DFT results

Formula, System, Method, Remark, "Relative Gibbs energy of the post-reaction complex (25 °C, separated reactants as zero) [kJ/mol]"
the aqueous cleavage of the Si-N bond of Si(NH2)(OH)2-NH2 (a cluster model of silicon nitride) by H3PO4, "3 further explicit waters, etchant at 1 mol/L, associative path", ωB97M-V/C-PCM//B3LYP-D4, this method missed its lab check, -93.3
the aqueous cleavage of the Ge-O bond of GeF3-OSiH3 (a cluster model of SiGe's oxide) by HF2⁻, "3 further explicit waters, etchant at 1 mol/L, associative path", r²SCAN-D4/SMD//B3LYP-D4, this method missed its lab check, -102.5
the aqueous cleavage of the Si-Si bond of Si(OH)3-SiH3 (a cluster model of silicon) by water, "3 further explicit waters, in pure water, associative path", ωB97M-V/SMD//B3LYP-D4, this method missed its lab check, -102.5
the aqueous cleavage of the Si-Ge bond of Si(GeH3)(OH)2-GeH3 (a cluster model of SiGe) by HO2⁻ (keeping its O-O bond), "3 further explicit waters, etchant at 1 mol/L, associative path", PBE0-D3(BJ)/SMD//B3LYP-D4, this method missed its lab check, -75.0
splitting of the silicon model compound Si(OH)3-SiH3 at the Si-Si bond by the OH⁻ anion in water, "2 additional explicit water molecules, 1 M etchant, associative mechanism", PBE0-D3(BJ)/SMD//B3LYP-D4, this method missed its lab check, -106.9
aqueous cleavage of the Si-O bond of Si(CH2Cl)(OH)2-OSiH3 (a cluster model of a low-k film or a silane's monolayer) by HF with H3O⁺, associative route in 1 M pre-associated etchant with 3 extra explicit solvent waters, LC-ωPBE-D3(BJ)/SMD//B3LYP-D4, this method missed its lab check, 17.3
the aqueous cleavage of the In-As bond of In(OH)2(H2O)-AsH2 (a cluster model of InAs) by H2SO4, "3 further explicit waters, etchant at 1 mol/L, its parts already together, a path on which the metal first binds the new group", ωB97M-V/C-PCM//B3LYP-D4, this method missed its lab check; includes the metal's uptake of water; the metal may hold too few waters, -39.4
Si-O bond-breaking reaction in wet etching of borosilicate glass (modeled as a SiF3-OB(OH)2 cluster) by aqueous H3PO4, "3 additional explicit water molecules, 1 M etchant, associative mechanism", ωB97M-V/C-PCM//B3LYP-D4, this method missed its lab check, 23.7
the aqueous cleavage of the Si-Si bond of Si(NH2)3-SiH3 (a cluster model of silicon-rich nitride) by HF, "3 further explicit waters, etchant at 1 mol/L, associative path", r²SCAN-D4/SMD//B3LYP-D4, this method missed its lab check, -153.9
the aqueous cleavage of the Si-O bond of SiF3-OPO(OH)2 (a cluster model of phosphosilicate glass) by HF with H3O⁺, "3 further explicit waters, etchant at 1 mol/L, its parts already together, associative path", LC-ωPBE-D3(BJ)/SMD//B3LYP-D4, this method missed its lab check, -16.1
aqueous cleavage of the Ge-O bond of Ge(OH)2F-OSiH3 (a cluster model of SiGe's oxide) by H2O2 (keeping its O-O bond), "3 additional explicit water molecules, 1 M etchant, associative mechanism", PBE0-D3(BJ)/SMD//B3LYP-D4, this method missed its lab check, 35.8
H3PO4-assisted hydrolysis of the Si–O bond in the silicon oxynitride cluster model Si(NH2)(OH)2-OSiH3 in aqueous solution, "3 additional explicit water molecules, 1 M etchant, associative mechanism", PBE0-D3(BJ)/SMD//B3LYP-D4, this method missed its lab check, 11.1